DFT results

Mg4In15Ga (space group P4/mmm) by r2SCAN → interband ε2 (3 eV) 4.3, interband ε2 (5 eV) 0.92
YbAl₂Si₂ (space group P3̄m1) by r2SCAN → interband ε2 (0.5 eV) 21, interband ε2 (0.75 eV) 15, interband ε2 (1 eV) 11, interband ε2 (1.25 eV) 9.7, interband ε2 (1.5 eV) 11, interband ε2 (2 eV) 13